First-principles data

| crystal | space group | system | method | computed Eg (direct) [eV] | experimental value |
|---|---|---|---|---|---|
| β-beryllia | - | -1% uniaxial deformation along [001] | HSE06 | 9.189 | unstrained BeO (P63mc): band gap = 10.59 eV (ground-state structure, not zinc-blende; at Γ) |
| Sc2GeS4 | C2/m | - | revPBE0 | 2.284 | - |
| Ba2YSbO6 | Fm-3m | on the lattice of Ba2ScSbO6 | HSE06 | 6.444 | - |
| TiSi2C3 | P63mc | - | ωB97X | 6.846 | - |